Task: estimate the transition-state theory on rev-vdW-DF2//r²SCAN+rVV10 result for the reaction OH* + OctPO3H2 → C8H18O3P* + H2O (OctPO3H2 = octylphosphonic acid) on methylated a-SiO₂ representing SiOCH, with surface densities of 2.8 nm⁻² for Si-CH₃ and 1.4 nm⁻² for OH (2.90 nm² surface unit cell, gas-phase pressure of 10 Pa) (remark: this method missed its lab check on sticking probabilities; one patch of a glass that a learned potential made; the slab may have a lower form).
Answer: Arrhenius activation energy for reaction from the adsorbed state (250 °C) 0.80 eV, lg(k/s⁻¹) for the reaction starting from the adsorbed state, 250 °C 3.8, log10 of the reverse rate constant in s⁻¹ at 250 °C 8.2 and log10 of the reaction probability per surface collision at 250 °C -4.6

Q: What does transition-state theory on optB88-vdW//r²SCAN+rVV10 give for the reaction SiMe3(NMe2) → SiC4H12N* + CH3* (SiMe3(NMe2) = (dimethylamino)trimethylsilane) on bare amorphous Al₂O₃ substrate (1.11 nm² surface unit cell, gas-phase pressure of 10 Pa) (remark: r2SCAN+rVV10 missed its lab check on sticking probabilities; one patch of a glass that a learned potential made; with estimated vibrations)?
A: The Arrhenius activation energy for reaction from the adsorbed state (250 °C) is 1.00 eV, the lg(k/s⁻¹) for the reaction starting from the adsorbed state, 250 °C is 2.5, the log10 of the reverse rate constant in s⁻¹ at 250 °C is -4.5 and the log10 of the reaction probability per surface collision at 250 °C is -0.1.

Task: estimate the transition-state theory on ωB97M-V//r²SCAN+rVV10 result for the reaction N-H* + Ru(cymene)(chd) → N-Ru(cymene)(chd·H)* (Ru(cymene)(chd) = (1,3-cyclohexadiene)(p-cymene)ruthenium) on amorphous Si3N4 with 4.3 NH2 and 4.3 NH per nm² (1.16 nm² cell, gas at 10 Pa) (remark: r2SCAN+rVV10 missed its lab check on sticking probabilities; a lower path may exist; crowded by its periodic images; its edge-sharing tetrahedra may be unusually reactive; one patch of a glass that a learned potential made; the slab has a lower form).
Answer: Arrhenius activation energy for reaction from the adsorbed state (250 °C) 1.99 eV, lg(k/s⁻¹) for the reaction starting from the adsorbed state, 250 °C -5.6, log10 of the reverse rate constant in s⁻¹ at 250 °C 5.6 and base-10 logarithm of the per-site forward rate in s⁻¹ at 250 °C, assuming no reverse reaction -9.5

Task: estimate the transition-state theory on HSE06-D3(BJ)//r²SCAN+rVV10 result for the reaction O-H* + Ru(dmpd)2 → O-Ru(dmpd)* + Hdmpd (Ru(dmpd)2 = bis(2,4-dimethylpentadienyl)ruthenium) on OH-covered Cu₂O(100) (5.6 bridging OH per nm²), a model for native Cu oxide (1.43 nm² surface unit cell, gas-phase pressure of 10 Pa) (remark: r2SCAN+rVV10 missed its lab check on sticking probabilities; the saddle may be that of another motion).
Answer: Arrhenius activation energy for reaction from the adsorbed state (250 °C) 1.23 eV, lg(k/s⁻¹) for the reaction starting from the adsorbed state, 250 °C 1.3, log10 of the reverse rate constant in s⁻¹ at 250 °C 9.7 and log10 of the reaction probability per surface collision at 250 °C -6.9

Q: What does transition-state theory on optB88-vdW//r²SCAN+rVV10 give for the reaction Ru(EtCp)2 → C14H17Ru* + H* (by C-H scission, on the surface's metal atoms; Ru(EtCp)2 = bis(ethylcyclopentadienyl)ruthenium) at a full inhibitor layer of bis(dimethylamino)dimethylsilane (bound by SiMe2(NMe2)2 → SiC4H12N* + C2H6N*; 1.1 per nm²) on bare (100) face of TiN (1.78 nm² surface unit cell, gas-phase pressure of 10 Pa) (remark: not checked against measurements; from a constrained structure, not a true saddle; with estimated vibrations)?
A: The Arrhenius activation energy for reaction from the adsorbed state (250 °C) is 1.52 eV, the lg(k/s⁻¹) for the reaction starting from the adsorbed state, 250 °C is -1.1 and the log10 of the reaction probability per surface collision at 250 °C is -11.7.

Q: What does transition-state theory on HSE06-D3(BJ)//r²SCAN+rVV10 give for the reaction O-H* + Ru(EtCp)2 → O-Ru(EtCp)* + EtCpH (Ru(EtCp)2 = bis(ethylcyclopentadienyl)ruthenium) at a full inhibitor layer of acetylacetone (enol) (bound by Hacac + OH* → C5H7O2* + H2O; 2.0 per nm²), less one molecule per cell, on amorphous TiO₂ with 4.1 OH/nm² (1.46 nm² surface unit cell, gas-phase pressure of 10 Pa) (remark: not checked against measurements; one patch of a glass that a learned potential made; with estimated vibrations)?
A: The Arrhenius activation energy for reaction from the adsorbed state (250 °C) is 2.54 eV, the lg(k/s⁻¹) for the reaction starting from the adsorbed state, 250 °C is -11.8, the log10 of the reverse rate constant in s⁻¹ at 250 °C is 2.7, the activation energy from the local Arrhenius slope for gaseous product desorption at 250 °C is 0.89 eV, the log10 k in s⁻¹ for the product desorption step at 250 °C is 9.7 and the log10 of the reaction probability per surface collision at 250 °C is -19.9.

Q: What does transition-state theory on rev-vdW-DF2//r²SCAN+rVV10 give for the reaction Mo(CO)6 → Mo(CO)5* + CO* at a full inhibitor layer of trichloro(propyl)silane (bound by Si(nPr)Cl3 → SiC3H7* + 3 Cl*; 1.3 per nm²) on bare W(110) surface (1.48 nm² surface unit cell, gas-phase pressure of 10 Pa) (remark: not checked against measurements; an unconfirmed saddle; the inhibitors move aside, over an unknown barrier; with estimated vibrations)?
A: The Arrhenius activation energy for reaction from the adsorbed state (250 °C) is 0.42 eV, the lg(k/s⁻¹) for the reaction starting from the adsorbed state, 250 °C is 9.0, the log10 of the reverse rate constant in s⁻¹ at 250 °C is 7.5 and the base-10 logarithm of the per-site forward rate in s⁻¹ at 250 °C, assuming no reverse reaction is 4.2.

Q: What does transition-state theory on ωB97M-V//r²SCAN+rVV10 give for the reaction O-H* + HfCp(NMe2)3 → O-Hf(C5H5)(NMe2)2* + HNMe2 (HfCp(NMe2)3 = (cyclopentadienyl)tris(dimethylamido)hafnium) at a full inhibitor layer of aniline (bound by aniline + OH* → C6H6N* + H2O; 4.2 per nm²), less one molecule per cell, on amorphous HfO₂ with 6.7 OH/nm² (1.19 nm² surface unit cell, gas-phase pressure of 10 Pa) (remark: not checked against measurements; a surface atom is drawn up, over an unknown barrier; an unconfirmed saddle; one patch of a glass that a learned potential made; with estimated vibrations)?
A: The Arrhenius activation energy for reaction from the adsorbed state (250 °C) is 1.66 eV, the lg(k/s⁻¹) for the reaction starting from the adsorbed state, 250 °C is -5.8, the log10 of the reverse rate constant in s⁻¹ at 250 °C is 9.3 and the log10 of the reaction probability per surface collision at 250 °C is -16.9.